DFT results

Crystal & Case & Functional & Remark & Result \\
\hline
amorphous InGaZnO_x (In/Ga/Zn molar ratio 1/4/1) & O atom (neighbours Ga at 1.84 Å (which has 4 O), Ga at 1.88 Å (4 O), In at 2.15 Å (6 O)), pristine, quenched model 8, 1 eV broadening, energies calibrated against the measured ZnO peak & LAK with a full core hole on r2SCAN geometries & such values missed their lab check; a learned potential made the glass & photon energy at which the O K-edge absorption cross section first reaches 0.25 Mb 532.34 eV; O K-edge XAS intensity-weighted average energy (IWAE, 528–548 eV) 538.50 eV; O K-edge XANES peak energy (peak 1 of 2) 534.3 eV; O K-edge absorption peak energy (2nd of 2 peaks) 537.9 eV \\
amorphous InGaZnO_x (In/Ga/Zn molar ratio 2/3/1) & O atom (of a hydroxyl; neighbours Ga at 1.88 Å (which has 4 O), Ga at 1.95 Å (5 O); H at 1.011 Å; 1.01 Å from the defect) at interstitial H (charge +1; as a hydroxyl; nearest metals Ga at 2.3 Å, Ga at 2.5 Å, Ga at 2.5 Å, Ga at 2.9 Å and Zn at 3.0 Å), broadening = 1 eV, energy calibrated to expt. ZnO peak & r2SCAN with half a core hole & such values missed their lab check; a learned potential made the glass; includes a lasting rearrangement of the glass & photon energy at which the O K-edge absorption cross section first reaches 0.25 Mb 533.91 eV; O K-edge XAS intensity-weighted average energy (IWAE, 528–548 eV) 540.84 eV; O K-edge XANES peak energy (peak 1 of 3) 536.3 eV; O K-edge absorption peak energy (2nd of 3 peaks) 539.0 eV; position of the 3rd of 3 oxygen K-edge X-ray absorption peaks 541.7 eV \\